First-principles data

DFT (LDA) run on Ni2Ta5 (space group I4/mmm) finished: calculated band gap = 0.00 eV